First-principles data

[r2SCAN on HSE06 geometries] beta-silicon nitride (P6_3/m, #176), O incorporated on the N sublattice paired with interstitial O, charge 0, spin 1/2, on the N site with 3 Si at a mean 1.73 Å, about Cs symmetry, nucleus: N with 3 Si at 1.77 Å, 2.22 Å from the atom with the most spin (remark: in a test radical the isotropic part was over 25% off the all-electron value): isotropic part of the nitrogen-14 hyperfine tensor = 26.3 MHz, ¹⁴N anisotropic hyperfine constant b (A∥ = a + 2b) = 16.5 MHz